Calculated properties

compound; functional; work of separation [J/m²]; shortest nearest-neighbour distance across the interface [Å]; interfacial dipole [eV]
P63/mmc BaAgSb(0001) on R3m InSe(0001); r2SCAN+rVV10; 0.571; 3.16; -2.93